The (100) surface of AgCuSn [I4/mmm] (8.2 Å film) was studied in PBEsol, where its average nearest-neighbour interatomic distance equals 2.626 angstrom, its film thickness (nucleus to nucleus) equals 7.249 angstrom and its minimum atomic pair distance r_min equals 2.576 angstrom.

Within PBE, the (11-20) ordered GaP0.5Sb0.5 surface [P3m1, No. 156] (film 4.1 angstroms in thickness) is found to have an electron affinity (EA) of 3.6 eV.